Computed values

Within rev-vdW-DF2, MoOCl$_2$* → MoOCl* + Cl* on Mo(321) (remark: this method puts whole depositions too far uphill) is found to have an energy of reaction with all species adsorbed separately of -0.66 eV.
Within r²SCAN+rVV10//rev-vdW-DF2, the reaction H2* → 2 H* on Ru(0001) precovered with 1.9 PhEt per nm² (1.59 nm² cell, PhEt: ethylbenzene) (remark: not checked against measurements; an adsorbed state may be short-lived) is found to have an energy of reaction with all species adsorbed separately of -0.65 eV.
The reaction [C2H3O2]* + RuCp2 → C5H5* + [C2H3O2]Ru(C5H5) (RuCp2 = bis(cyclopentadienyl)ruthenium) at a full inhibitor layer of acetic acid (bound by AcOH + OH* → C2H3O2* + H2O; 0.7 per nm²) on model SiOCH: methylated a-SiO$_2$, 2.8 Si-CH$_3$ nm⁻², 1.4 OH nm⁻² (cell footprint 1.45 nm²) was studied in optB88-vdW//r²SCAN+rVV10 (remark: not checked against measurements; one patch of a glass that a learned potential made; the by-product is still bonded; the slab may have a lower form), where its energy of the intermediate complex still containing the by-product with respect to the isolated reactants equals 1.75 eV.